{"compound": "Au3Ag", "space_group": "I4/mmm", "system": "(100) surface, 6.1 Å film", "method": "HISS", "remark": "doubtful: it includes the strain energy of another functional's geometry", "surface energy per unit area [J m-2]": 1.0}